BaPt3 (R-3m, #166)
functional: DFT (LDA)
remark: doubtful
mean Fermi velocity: 5.621 10⁵ m/s

CdBiSb (P3m1, #156)
functional: DFT (r2SCAN)
remark: doubtful
mean Fermi velocity: 8.164 10⁵ m/s

CdSb2 (P-3m1, #164)
functional: DFT (PBEsol)
remark: doubtful
mean Fermi velocity: 8.407 10⁵ m/s

SnTe3 (P4/mmm, #123)
functional: MS-PBEl
remark: doubtful
mean Fermi velocity: 10.22 10⁵ m/s